DFT results

We ran PBEsol+D3(BJ) on In4GeSb2Se in I-42m and found that its ΔHf is -0.1 eV/atom.
We ran SevenNet-l3i5 (machine-learned potential) on BaMgBO3F in P-6 and found that its ΔHf is -3.0 eV/atom.